| crystal | space group | method | average volume per atom [Å^3/atom] |
|---|---|---|---|
| actinium gallium chromium oxide Ac₃Ga₂CrO₉ | P3̄m1, No. 164 | r2SCAN+U | 12.3 |
| Fe-Ni-Pt compound Fe₄NiPt₅ | P4/mmm, No. 123 | r²SCAN | 13.7 |